Calculated properties

formula  symmetry  case  functional  net spin moment [μ_B/atom]  observed
MoFe2B4  Immm  -  LAK  0.42  -
trigonal intermetallic Co6Pd  P-3m1, #164  +1.5% (0001) biaxial strain, out-of-plane dimension fixed  DFT (PBEsol)  1.45  -
orthorhombic intermetallic MnSnBi  Fmmm, #69  -2.25% (010) biaxial strain  DFT (PBE)  0.99  -
fcc Co  -  -  r2SCAN meta-GGA  1.84  saturation moment per atom 1.74 μB (fcc, saturation magnetization)
tetragonal intermetallic MnFe3PdNi3  P4mm, #99  -1% [110] uniaxial strain  DFT (PBE)  1.76  -
monoclinic silver chromium sulfide (AgCrS2)  C2/m, #12  +2.4% (001) biaxial strain  DFT (PBEsol)  0.00  -
trigonal tantalum chromium molybdenum carbide (TaCrMoC3)  P3m1, #156  +2% (0001) biaxial strain, out-of-plane dimension fixed  DFT (PBEsol)  0.28  -
Co3Ni4Ag  P2/m  on the lattice of Co3Ni4Cu  WC  0.92  -